Simulation summary

## monoclinic HfO2 in P21/c, Zr on Hf's site next to interstitial H, net spin 1 μB at charge 0 and 0 μB at charge -1, in a metastable form at charge 0
r²SCAN results
remark: one charge is never the lowest (negative U); such values missed their lab check
Franck–Condon relaxation energy in charge state 0 after a vertical transition from charge state -1: 1.46 eV
Huang–Rhys factor for lattice relaxation after the charge-state change -1 → 0, evaluated in charge state 0: 40
ħΩ (charge 0, 0/-1 configuration coordinate): 32 meV
Franck–Condon relaxation energy in charge state -1 after a vertical transition from charge state 0: 1.93 eV
Huang–Rhys factor for lattice relaxation after the charge-state change 0 → -1, evaluated in charge state -1: 42
ħΩ (charge -1, 0/-1 configuration coordinate): 43 meV